Calculated properties

clean Rh(111), surface Rh atom (bonded to 9 Rh, and to O of the adsorbate; 0.1 Å above the adsorbate-free surface's top heavy atom; one of 2 alike) beside reacted Cr(CO)6 (split into C4CrO4 (on Rh) and 2 × CO (on Rh)), at a coverage of 1.01/nm²; r²SCAN on r²SCAN+rVV10 geometries (remark: other products may be lower); ground-state partial charge on Rh from Bader analysis: 0.14 e; Bader charge on Rh in the core-hole state, including the charge of the hole: 0.00 e
TiSi (Pnma), Rh migration by the interstitial mechanism, axes b < c < a; r²SCAN; rhodium Bader net charge in the minimum-energy state: -1.52 e; magnetic moment of Rh in the lowest-energy state: 0 μB; relaxation volume Ω_rel of the lowest-energy state: 22.6 Å3; d_min(Rh-Si) in the lowest-energy configuration: 2.33 Å; d_min(Rh-Ti) in the lowest-energy configuration: 2.34 Å